Calculated properties

cluster of 3 Co atoms on α-cristobalite SiO2(101) with 4.9 surface F per nm² by r²SCAN+rVV10 (remark: this method missed its lab check; reactions weren't searched for, so a lower one may exist) => energy of the surface-bond-breaking configuration relative to the lowest-energy intact configuration -0.60 eV